Simulation summary

* Ti on the Al site at the CSL interface between Al-terminated θ-CuAl₂(001) and TiN(001), area per solute 0.72 nm², supercell with 1:4 surface cells, rotation angle 0°, in-plane strains in TiN of 0.3% and 0.3%: RPBE (remark: the same calculation in r2SCAN missed its lab check; an idealized interface, with no sites tried inside the TiN) Rice-Wang change in the work of separation per solute atom (negative if embrittling) (solute on the TiN fracture surface) 3.29 eV
* (101) surface of α-cristobalite SiO₂ with 4.9 Q³ silanols/nm², band of the O-H stretch of weakly hydrogen-bonded OH bonded to Si (the lower in wavenumber of 2 such; 2 modes per cell) at the reacting site before the step O-H* + HfCl4 → O-HfCl3* + HCl, 1.6 nm² surface cell: GGA-PBEsol mean length of the stretching bonds 0.985 Å